First-principles data

Task: estimate the PBEsol ΔSCF on r2SCAN geometries result for a complex of a bismuth substitutional and a tin substitutional in Si-I (charge +1, atom: Sn with 3 Si at 2.51 Å and 1 Bi at 2.79 Å, part of the defect) (remark: such values missed their lab check, which had only other elements; one k-point can split like atoms by about 0.3 eV).
Answer: Sn 3d core-level shift with respect to Sn_Si in the 0 charge state 0.48 eV